Simulation summary

crystal	symmetry	method	bulk modulus [GPa]
TaSiC2	P63mc	MACE-MPA-0 (machine-learned potential)	165
ordered Mg0.5Zn0.5O	Cmmm, #65	LDA	130